When Si-H bond cleavage in Si(GeH₃)(OH)₂-H (SiGe cluster model) by aqueous OH⁻ (associative pathway, 3 additional explicit waters, etchant concentration 1 mol/L) is calculated with LC-ωPBE-D3(BJ)/SMD//B3LYP-D4 (remark: this method missed its lab check), the Gibbs free energy barrier at 25 °C (largest rise from the reactants or any preceding minimum) is 49.6 kJ mol⁻¹ and the log10(k_Eyring/s⁻¹) per bond at 25 °C with 1 mol/L etchant is 4.1.
We ran LC-ωPBE-D3(BJ)/SMD//B3LYP-D4 on the attack of HF(aq) that breaks the Si–N bond of Si(NH₂)₃-NHSiF₃ (a cluster representing silicon nitride) (extra explicit waters: 3, etchant: 1 M, mechanism: associative, path: alternative to the lowest found) (remark: this method missed its lab check; ωB97M-V's Si-N barriers are far below those from measured etch rates) and found that its Gibbs free energy barrier at 25 °C (largest rise from the reactants or any preceding minimum) is 91.6 kJ mol⁻¹.
We ran ωB97M-V/SMD//B3LYP-D4 on the reaction of the F⁻ anion with Sn(OH)₃–OSn(OH)₃ (model compound for SnO₂) that cleaves the Sn–O linkage in water (extra explicit waters: 6, etchant: 1 M, path: new group binds to the metal first) (remark: this method missed its lab check; rough, as its top isn't a saddle; a lower path may exist; the metal has fewer neighbors than in many solids, so may react far more easily than its film; the metal may hold too few waters; ωB97M-V's barriers on metals are below measured ones; forms with a further bridge, which can be much lower, were left out) and found that its Gibbs free energy barrier at 25 °C (largest rise from the reactants or any preceding minimum) is 84.6 kJ mol⁻¹ and its log10(k_Eyring/s⁻¹) per bond at 25 °C with 1 mol/L etchant is -2.0.
We ran PBE0-D3(BJ)/SMD//B3LYP-D4 on the aqueous cleavage of the Si-N bond of SiF3-NH2 (a cluster model of silicon nitride) by water (helped by H3PO4) (3 further explicit waters, etchant at 1 mol/L, associative path) (remark: this method missed its lab check; ωB97M-V's Si-N barriers are far below those from measured etch rates) and found that its free energy of activation ΔG_act (25 °C, max. rise from reactants or any prior minimum, even off-path) is 62.2 kJ mol⁻¹ and its log10(k_Eyring/s⁻¹) per bond at 25 °C with 1 mol/L etchant is 1.9.
When the aqueous cleavage of the Si-H bond of Si(SiH3)2(OH)-H (a cluster model of silicon) by water (3 further explicit waters, in pure water, associative path) is calculated with ωB97M-V/SMD//B3LYP-D4 (remark: this method missed its lab check), the Gibbs free energy barrier at 25 °C (largest rise from the reactants or any preceding minimum) is 99.6 kJ mol⁻¹ and the lg(k/s⁻¹) per bond from Eyring theory in pure H2O at 25 °C is -4.7.
We ran LC-ωPBE-D3(BJ)/SMD//B3LYP-D4 on the aqueous cleavage of the Ge-O bond of Ge(OH)3-OSiH3 (a cluster model of SiGe's oxide) by H2PO4⁻ (3 further explicit waters, etchant at 1 mol/L, an alternative to the lowest path found, associative path) (remark: this method missed its lab check) and found that its Gibbs free energy barrier at 25 °C (largest rise from the reactants or any preceding minimum) is 37.9 kJ mol⁻¹.
We ran r²SCAN-D4/SMD//B3LYP-D4 on the aqueous Al(OH)₂(H₂O)-NHAl(OH)₂(H₂O) + NH₃ reaction (Al–N cleavage, AlN cluster model) (extra explicit waters: 3, etchant: 1 M, path: new group binds to the metal first) (remark: this method missed its lab check; the metal has fewer neighbors than in many solids, so may react far more easily than its film; the metal may hold too few waters; ωB97M-V's barriers on metals are below measured ones; forms with a further bridge, which can be much lower, were left out) and found that its Gibbs free energy barrier at 25 °C (largest rise from the reactants or any preceding minimum) is 63.5 kJ mol⁻¹ and its log10(k_Eyring/s⁻¹) per bond at 25 °C with 1 mol/L etchant is 1.7.
We ran ωB97M-V/C-PCM//B3LYP-D4 on the oxidation by the HO₂⁻ anion in water of the Ge-Si bond in a Ge(OSiH₃)(SiH₃)₂-SiH₃ cluster representing SiGe with a native oxide layer (extra explicit H2O: 3, etchant: 1 mol/L, reaction type: multistep oxidation) (remark: this method missed its lab check; ωB97M-V's barriers for Ge and SiGe are far above those from measured etch rates) and found that its Gibbs free energy barrier at 25 °C (largest rise from the reactants or any preceding minimum) is 27.7 kJ mol⁻¹ and its log10(k_Eyring/s⁻¹) per bond at 25 °C with 1 mol/L etchant is 7.9.
We ran ωB97M-V/SMD//B3LYP-D4 on the aqueous cleavage of the Sn-O bond of Sn(CH3)(OH)2-OSn(OH)2CH3 (a cluster model of a tin-oxo resist) by H3PO4 (3 further explicit waters, etchant at 1 mol/L, an alternative to the lowest path found, a path on which the metal first binds the new group) (remark: this method missed its lab check; rough, as a constrained structure stands in for a saddle; the metal has fewer neighbors than in many solids, so may react far more easily than its film; the metal may hold too few waters; ωB97M-V's barriers on metals are below measured ones; forms with a further bridge, which can be much lower, were left out) and found that its Gibbs free energy barrier at 25 °C (largest rise from the reactants or any preceding minimum) is 33.2 kJ mol⁻¹.
When Sn–O bond cleavage by H₃PO₄ in the tin silicate cluster model Sn(OH)₃-OSi(OH)₃ in aqueous solution (extra explicit waters: 3, etchant: 1 M, path: new group binds to the metal first) is calculated with ωB97M-V/SMD//B3LYP-D4 (remark: this method missed its lab check; the vibrations don't confirm a saddle; the metal has fewer neighbors than in many solids, so may react far more easily than its film; the metal may hold too few waters; ωB97M-V's barriers on metals are below measured ones; forms with a further bridge, which can be much lower, were left out), the Gibbs free energy barrier at 25 °C (largest rise from the reactants or any preceding minimum) is 50.4 kJ mol⁻¹ and the log10(k_Eyring/s⁻¹) per bond at 25 °C with 1 mol/L etchant is 4.0.
We ran ωB97M-V/SMD//B3LYP-D4 on the aqueous-phase attack of the OH⁻ ion that cleaves the Si–N bond of Si(NHSiH₃)₂F-NHSiH₃ (a cluster representing silicon nitride) (associative pathway, 3 additional explicit waters, etchant concentration 1 mol/L) (remark: this method missed its lab check; ωB97M-V's Si-N barriers are far below those from measured etch rates) and found that its Gibbs free energy barrier at 25 °C (largest rise from the reactants or any preceding minimum) is 50.1 kJ mol⁻¹, its log10(k_Eyring/s⁻¹) per bond at 25 °C with 1 mol/L etchant is 4.0 and its Eyring log(k_2/M⁻¹ s⁻¹) per bond at 25 °C and infinite dilution is 4.0.
When the GeH₂(GeH₃)-GeH₃ + ClO⁻ reaction (aqueous Ge-Ge oxidation, cluster model of Ge) (microsolvated by 3 additional waters, 1 mol/L etchant, concerted oxidation) is calculated with ωB97M-V/SMD//B3LYP-D4 (remark: this method missed its lab check; ωB97M-V's barriers for Ge and SiGe are far above those from measured etch rates), the Gibbs free energy barrier at 25 °C (largest rise from the reactants or any preceding minimum) is 129.1 kJ mol⁻¹, the log10(k_Eyring/s⁻¹) per bond at 25 °C with 1 mol/L etchant is -9.8 and the Eyring log(k_2/M⁻¹ s⁻¹) per bond at 25 °C and infinite dilution is -9.8.